formula  space group  case  method  remark  result  measured
VBiPbO5  C2/m  (11-1) surface  r2SCAN meta-GGA  -  surface energy 0.32 J/m2  -
Sn6LaSr  R-3m  -  r2SCAN meta-GGA  -  magnetic moment 0.00 μB/atom  -
ordered Zr0.75Ti0.25O2  Fmm2  -  r2SCAN meta-GGA  -  density 5.62 g/cm³; cohesive energy 7.32 eV/atom  -
Hg7Na  Fm-3m  -  r2SCAN meta-GGA  -  bulk modulus 23 GPa  -
IrSc3Si3  C2/m  -  r2SCAN meta-GGA  -  density 5.61 g/cm³; energy above competing phases 37 meV/atom; cohesive energy 5.75 eV/atom; states at Fermi level 0.45 per eV per atom  -
Ba4Hf3O10  I4/mmm  -  r2SCAN+rVV10  -  magnetic moment 0.00 μB/atom  -
In2Te2S  Cc  temperature: 300  r2SCAN+rVV10  -  lattice thermal conductivity along c at 300 K by the Boltzmann equation in r2SCAN 2.74 W/(m K)  -
CaTe3O8  C2/c  (100) surface  r2SCAN meta-GGA  -  surface energy 0.55 J/m2  -
Mg3Al2Se6  R3  -  r2SCAN+rVV10  -  bulk modulus 37 GPa  -
antiperovskite TlEr3C  -  -  DFT (PBEsol)  -  bulk modulus 90 GPa  -
ZnNi6La12  Im-3  (321) surface, ISPIN = 1  r2SCAN meta-GGA  perhaps lowered by a distortion  surface energy 0.88 J/m2  -
Ga2CaLi3  Cmcm  -  r2SCAN meta-GGA  -  density 2.83 g/cm³; energy above competing phases 21 meV/atom; cohesive energy 2.41 eV/atom; states at Fermi level 0.42 per eV per atom  -
RbBiTe2  R-3m  -  phonons at Γ and the response to a field (r2SCAN+rVV10)  -  static permittivity, as AMSET was given it 31.2; polar phonon's effective energy 15 meV  -
Pd5Sc6  Immm  -  r2SCAN meta-GGA  -  formation energy -0.79 eV/atom  -
Mg5SeS4  I4/mmm  -  AMSET without the carriers' screening of phonons (r2SCAN's bands fitted to HSE06's, with spin-orbit coupling)  -  mobility of holes at 300 K by AMSET 12 cm²/(V s); peak power factor with holes at 300 K by AMSET 3.8 μW/(cm K²); Seebeck coefficient with 10¹⁹ holes per cm³ at 300 K by AMSET 339 μV/K; peak figure of merit with holes at 300 K for an assumed lattice 0.10; mobility of holes at 300 K by AMSET along the second-best axis 13 cm²/(V s); rate at which polar phonons scatter holes in the pure crystal at 300 K 107.5 per ps  -
Ir2CaSi2  I4/mmm  (001) surface  r2SCAN meta-GGA  -  surface energy 1.35 J/m2  -
orthorhombic Sr2Ge  Pnma  -  Boltzmann equation in the hybrid HSE06  -  share of the lattice thermal conductivity that is tunnelling between modes in HSE06 at 300 K 16.52 %; ratio of the best direction's lattice thermal conductivity to the worst's at 300 K by the Boltzmann equation in HSE06 1.08; lattice thermal conductivity in its worst direction at 300 K by the Boltzmann equation in HSE06 1.14 W/(m K); mean width of the phonons, as a share of their frequency, in HSE06 at 300 K 2.5 %; mean lattice thermal conductivity at 300 K by the Boltzmann equation in HSE06 1.20 W/(m K)  -
GaZnCuTe3  Cm  -  r2SCAN meta-GGA  -  electronic permittivity by r2SCAN 10.31  -
ScCuBaTe3  Cmcm  -  r2SCAN meta-GGA  -  bulk modulus 42 GPa  -
Hf2NiAl3  R-3m  (10-11) surface  r2SCAN meta-GGA  -  surface energy 1.94 J/m2  -
Sc3CuO  Cmcm  -  r2SCAN meta-GGA  -  formation energy -1.42 eV/atom  -
Bi4Si3O12  I-43d  -  HSE06 hybrid DFT  -  highest vibration at Γ, without the longitudinal shift, in HSE06 992 cm⁻¹; strength of the strongest infrared line in HSE06 6847 km/mol per formula unit; strength per volume of all the infrared lines in HSE06 69.20 km/mol per Å³; share of the strongest infrared line in the strength of all, in HSE06 36 %; frequency of the strongest infrared line in HSE06 886 cm⁻¹  -
ScGe  Cmcm  -  linear response in r2SCAN  -  electron-phonon coupling λ 0.27  -
Ca3Bi4O12  Im-3m  -  r2SCAN, from the Fermi surface  -  mean plasma frequency 3.04 eV  -
Ge3SbTe6  P21/m  -  r2SCAN+rVV10  -  density 6.17 g/cm³; energy above competing phases 97 meV/atom; cohesive energy 2.98 eV/atom; states at Fermi level 0.24 per eV per atom  -
Pb6LaBa  P4/mmm  -  r2SCAN, from the Fermi surface  -  mean plasma frequency 5.59 eV  -
In3LiP2S2  P-4m2  -  r2SCAN meta-GGA  -  volume 24.3 Å³/atom  -
SnBi2Te4  R-3m  -  optB86b-vdW  -  density 7.35 g/cm³; energy above competing phases -6 meV/atom  density 7.49 g/cm³ (trigonal, calculated from lattice parameters)
WTaC  P3m1  -  r2SCAN meta-GGA  -  density 15.93 g/cm³; energy above competing phases 98 meV/atom; cohesive energy 8.21 eV/atom; states at Fermi level 0.32 per eV per atom  -
GaMg2AgSe4  Pmn21  temperature: 600, bands: hse06, carriers: electrons, doping: 19  AMSET without the carriers' screening of phonons (r2SCAN's bands fitted to HSE06's, with spin-orbit coupling)  -  mobility of electrons at 600 K by AMSET 90 cm²/(V s); mobility of electrons at 600 K by AMSET along the second-best axis 92 cm²/(V s); share of polar phonons in the pure crystal's scattering of electrons at 600 K 96 %; rate at which polar phonons scatter electrons in the pure crystal at 600 K 95.8 per ps; mobility with 10¹⁹ electrons per cm³ at 600 K by AMSET 68 cm²/(V s); conductivity with 10¹⁹ electrons per cm³ at 600 K by AMSET 109 S/cm  -
Ta7LuO19  P-6c2  -  DD-r2SCANH with spin-orbit coupling  -  computed band gap 5.30 eV  -
ordered NaIn0.5Al0.5S2  I-4  -  r2SCAN meta-GGA  -  formation energy -1.25 eV/atom  -